## Na2V4O9 (P4/n), bands: r2scan
r2SCAN results
frontier d-band width: 1.14 eV
maximum hopping amplitude t_max of the frontier d bands: 0.209 eV
electronic dimensionality from the connectivity of the dominant hopping integrals: 2
on-site energy spread within the frontier d manifold: 0.00 eV